Computed values

RPBE predicts that diffusion of the Si vacancy along the coincidence interface of tetragonal WSi2(110) with Si-terminated 3C-SiC(111) (matched at 4:9 surface cells, rotated by 0.2°, SiC strained by -1.7% and -2.5%) (remark: the same calculation in r2SCAN missed its lab check; an idealized interface) has a defect segregation energy, E_seg, from the WSi2 bulk to the boundary (negative for attraction) of 0.29 eV.